As on Ga's site near the interface of Al2O3 on As-terminated In0.5Ga0.5As(001), 8.4 Å into the In0.5Ga0.5As from interface 2, the lower As-terminated (001) face of In0.5Ga0.5As against Al2O3, at a site bonded to 4 As / DFT (r2SCAN) (remark: one site in one model; one charge is only metastable; the same calculation in HSE06 missed its lab check) / transition level above valence band of In0.5Ga0.5As (+2/+1) -0.07 eV / transition level above valence band of In0.5Ga0.5As (+1/0) 0.22 eV